RaW(PO4)2 (C2/m); r2SCAN+U; sizes of spin moments (with spin-orbit coupling, W): 0.91 μB